compound	case	functional	ground-state spin multiplicity
gaseous VCl⁻	anion of: vanadium monochloride	ωB97M-V//ωB97X-D3(BJ)	4